hydroxylated (-111) surface of monoclinic ZrO2 with 4.5 bridging OH groups per nm², N atom (in C11H24HfN3; bonded to H, 2 C and Hf; donating an H bond to O) of reacted HfCp(NMe2)3 (turned into C11H24HfN3 (with H from the slab, on O)), coverage 0.75 × 10¹⁴ cm⁻²
functional: PBEsol ΔSCF on r2SCAN+rVV10 geometries
remark: its lab check passed, but had no case like this; other products may be lower
binding energy Eb of the nitrogen 1s level with respect to the vacuum level of the surface without adsorbates (calibrated to one measured line): 403.99 eV

bare Mo(110), surface Mo atom (bonded to 10 Mo, and to C and S of the adsorbate; 0.1 Å above the adsorbate-free surface's top heavy atom) beside reacted COS (split into CO (on Mo) and S (on Mo)), coverage 0.89 per nm²
functional: PBEsol ΔSCF on r2SCAN+rVV10 geometries
remark: its lab check passed, but had no case like this; other products may be lower
BE(Mo 3d5/2) relative to the Fermi edge with single-line experimental calibration: 227.87 eV
Mo 3d5/2 relative binding energy (substrate line set to zero): -0.03 eV